First-principles data

PBE+D3(BJ) run on Bi2 Cu3 in P-3m1, freestanding sheet, 2-layer slab finished: workfunction = 4.11 eV
r2SCAN+D3(BJ) run on gallium antimonide (GaSb) in I-4m2, (100) surface, 8.2 Å thick layer (remark: doubtful) finished: workfunction = 4.54 eV [experiment: GaSb (F-43m): work function = 4 eV (single crystal, (100) face, p-type)]
GGA-PBEsol run on Ta1 W2 in Fmmm, (100) surface, 6.4 Å thick layer (remark: doubtful: the cell's symmetry or starting geometry may have kept it from a lower structure) finished: workfunction = 4.17 eV
optB86b-vdW run on Ir1 Nb1 Ta2 in Fm-3m, (110) surface, 9.0 Å thick layer finished: workfunction = 4.78 eV